compound & space group & functional & result \\
\hline
orthorhombic CuIn$_3$Ni$_2$ & Cmmm, no. 65 & DFT-PBEsol & V/N 17.1 Å^3/atom \\
monoclinic H$_2$KN & P2$_1$/m, no. 11 & DFT-PBEsol & lowest zone-center optical phonon frequency (negative if imaginary) 80.86 cm⁻¹; average high-frequency dielectric constant 2.781; static refractive index n(0) averaged over directions 1.667 \\
Sr2H2O2ClBr & P3m1 & SevenNet-0 (machine-learned potential) & ΔE$_f$ -2.15 eV/atom \\
orthorhombic FeGaInMn & Pmmm, no. 47 & SevenNet-l3i5 (machine-learned potential) & V/N 15.2 Å^3/atom \\